Simulation summary

compound & space group & method & remark & result \\
\hline
(H₃O)Cl·H₂O & P2₁/c & r2SCAN+rVV10 & - & valence-band separation Ev1 − Ev2 0.00 eV \\
Rb₂PuSe₃ & C2/m & r2SCAN+rVV10 & - & b-axis hole mass mh,b 3.6 m₀; effective mass of holes at 4° to the a-axis 5.5 m₀; valence-band hole effective mass at an angle of 4° to the reciprocal axis c* 12 m₀ \\
GaTh₅Se₄ & I4/m & r2SCAN+rVV10 & - & L* 72; CIELAB red-green coordinate a* 3; CIELAB b* (+ yellow, − blue) 9; metric chroma C*ab 9 \\
Li₅GaGe₂O₈ & P2₁ & r2SCAN & - & electron effective mass me* along the b direction 0.46 m₀; electron effective mass at 14° from the normal to the bc plane 0.47 m₀; me* (14° from [001]) 0.52 m₀ \\
PtAg₂Zn₆ & C2/c & r2SCAN & - & enthalpy of formation -0.2 eV atom⁻¹ \\
MgAlCrS4 & Imma & r2SCAN & - & G 38.6 GPa; Young's modulus (Y) 101 GPa; Poisson's ratio σ 0.31; mass density 2.92 g/cm3; bulk modulus under hydrostatic loading 87.6 GPa; universal anisotropy index (5G_V/GR + KV/KR − 6) 0.97 \\
C11H14N2O2 & C2/c & r2SCAN+rVV10 & - & density of states effective mass for electrons 9.5 m₀; conduction band effective density of states Nc at 300 K 7.3e+20 cm^-3; energy separation to the next conduction band 0.00 eV; hole eff. mass 15 m₀; hole DOS effective mass 12 m₀; hole effective density of states (Nv) at 300 K 1.1e+21 cm^-3 \\
Tl₂ThCl₆ & P2₁/c & r2SCAN+rVV10 & - & energy above the convex hull 60 meV/atom; E_coh per atom 4.07 eV atom⁻¹; mass density 5.02 g/cm3; formation energy per atom including spin-orbit coupling -1.924 eV atom⁻¹ \\
Zr2Co & C2/m & r2SCAN & - & C_abs/V of a small sphere in water (400–700 nm) 12 μm²/μm³; C_abs/V of a small sphere in water (700–1350 nm) 4.0 μm²/μm³ \\
CeYO₂Br₂ & P4mm & HSE06 & - & calculated min. direct gap 3.51 eV \\
YRh₃P & I4mm & r2SCAN & - & mean Bader basin volume V_Bader of Y 14.2 Å³; mean Bader basin volume V_Bader of Rh 17.9 Å³; mean Bader basin volume V_Bader of P 13.7 Å³ \\
Cs₄CuAuP₂ & C2/m & r2SCAN+rVV10 & - & energy above the convex hull 0.0 meV/atom; E_coh per atom 2.78 eV atom⁻¹; mass density 5.43 g/cm3; formation energy per atom including spin-orbit coupling -0.509 eV atom⁻¹ \\
Ca2NiAl4Si2 & I4/mmm & r2SCAN & - & L* 76; CIELAB red-green coordinate a* -2; CIELAB b* (+ yellow, − blue) -2; metric chroma C*ab 3 \\
Ba₃(SeO₃)₂Br₂ & C2/c & r2SCAN & - & occupation n_2p per O atom 5.1; normalized first moment of the occupied O 2p projected density of states about the VBM -2.33 eV \\
Ba₃Zr₂S₆ & R-3c & r2SCAN+rVV10 & - & Zr–S nearest-neighbor distance 2.58 Å; Ba–S nearest-neighbor distance 3.12 Å \\
CaNiNpO₆ & C2/c & r2SCAN+U & - & EFG tensor eigenvalue Vzz for Ca -1.64 ×10²¹ V/m²; (Vxx − Vyy)/Vzz at the Ca site 0.90; absolute value of the nuclear quadrupole coupling constant of calcium 1.61 MHz; Ca NQR frequency ν_NQR (highest line) 0.316 MHz; EFG tensor eigenvalue Vzz for Ni -4.08 ×10²¹ V/m²; (Vxx − Vyy)/Vzz at the Ni site 0.11 \\
Ca₂InN₂ & C2/m & r2SCAN & - & mean Bader basin volume V_Bader of Ca 13.2 Å³; mean Bader basin volume V_Bader of In 26.2 Å³; mean Bader basin volume V_Bader of N 17.1 Å³ \\
Sr₄N₂Se & Cmcm & r2SCAN & - & stiffness matrix element C44 29.3 GPa; stiffness matrix element C55 25.1 GPa; stiffness matrix element C66 25.9 GPa \\
LaCo & R-3m & r2SCAN+rVV10 & - & slope of ln(magnetic moment) vs. ln(volume) 0.25; bulk modulus under hydrostatic loading 42.4 GPa \\
TiFe₃ & Fm-3m & r2SCAN & - & average Ti Bader charge 1.24 e; average Fe Bader charge -0.41 e \\
Y3Pd2Zn & P-3m1 & r2SCAN & - & N(EF) 0.59 per eV per atom \\
CaAgZnCl₅ & C2/c & r2SCAN+SOC & - & spin-orbit-induced spin splitting in the valence band 0.00 meV; linear spin-splitting coefficient for holes 0.00 eV Å; CB spin splitting 0.00 meV; CB spin-splitting coefficient α 0.00 eV Å \\
dicopper trioxide (Cu₂O₃) & R-3c & HSE06 & - & calculated min. direct gap 2.22 eV \\
BaTiF5 & C2/c & r2SCAN+U shifted to the HSE06 gap & - & refractive index along the c axis at 589 nm 1.45; refractive index nb at 589 nm 1.45; RI (589 nm, ⊥ bc plane) 1.49 \\
LaRhPtP₂ & P4/nmm & r2SCAN & - & slope of ln(magnetic moment) vs. ln(volume) 1.89; bulk modulus under hydrostatic loading 154 GPa \\
Y8CoAu2 & C2/m & r2SCAN & metallic, and in good metals electrons carry most of the heat & Pugh's ratio B/G 2.17; longitudinal sound velocity 3.70 km/s; transverse acoustic velocity 1.98 km/s; Debye sound velocity vD 2.21 km/s; TD 220 K; minimum lattice thermal conductivity κ_min 0.48 W m-1 K-1 \\
Rb₃Pb₂CuCl₉ & P-3m1 & r2SCAN+rVV10 & - & net magnetization 0.0 μB/atom \\
KPa(PO₄)₂ & P-3 & r2SCAN & - & mean Bader basin volume V_Bader of K 22.7 Å³; mean Bader basin volume V_Bader of Pa 15.8 Å³; mean Bader basin volume V_Bader of P 3.0 Å³; mean Bader basin volume V_Bader of O 18.2 Å³ \\
Ba₃Rh₂IrO₉ & R-3m & r2SCAN & - & density of states at the Fermi level with spin-orbit coupling 0.41 per eV per atom \\
YbAuIn2 & Cmcm & r2SCAN & - & reflectance at a wavelength of 450 nm 61 %; reflectance at a wavelength of 550 nm 58 %; reflectance at a wavelength of 633 nm 58 %; reflectance at a wavelength of 650 nm 58 % \\
SnPO4 & P21/c & r2SCAN & - & enthalpy of formation -2.1 eV atom⁻¹ \\
InV₉S₁₂ & R-3 & r2SCAN & - & E(VB) − E(VB−1) in the spin channel of the valence-band maximum 0.04 eV \\